Computed values

Crystal; Space group; Method; Formation energy from the elements [eV per atom]
EuH2; Pnma; DFT (r2SCAN); -0.68
Sr₂GdTaO₆; P2₁/c, monoclinic; DFT (r2SCAN); -3.42
ZnPdO₃; R-3, rhombohedral; DFT (r2SCAN); -0.94
cubic antiperovskite Sr₃AsN; -; DFT (PBE); -0.87
Cr3Te4; C2/m; DFT (r2SCAN); -0.46
TaOF3; Immm; r2SCAN+rVV10; -3.34
kermesite (Sb₂OS₂); P-1, triclinic; r2SCAN+D4; -0.68
NaYIn₂F₆; Fm-3m, cubic; DFT (r2SCAN); -3.00
Cu₂ZnTiS₄; I-4, tetragonal; DFT (r2SCAN); -0.82
CeMg6Zn3; P6/mmm; DFT (r2SCAN); -0.02
KScSn2S6; C2/m; r2SCAN+rVV10; -1.13
K3La2Sb3; Cmcm; r2SCAN+rVV10; -0.81